{"compound": "amorphous InGaZnO4", "system": "O atom (bonded to 2 In, 1 Ga and 1 Zn; to 1 In, 1 Ga and 1 Zn without the defect; 2.72 Å from the defect) at interstitial H (charge -1; as H on metal; nearest metals Zn at 1.8 Å, In at 1.8 Å, In at 2.6 Å, In at 3.2 Å and Ga at 3.3 Å)", "method": "LAK on r2SCAN geometries", "remark": "such values missed their lab check; a learned potential made the glass; usually not the lowest form at this charge; includes a lasting rearrangement of the glass; the sign means little, as η is near 1", "¹⁷O quadrupolar coupling constant C_Q [MHz]": -2.31}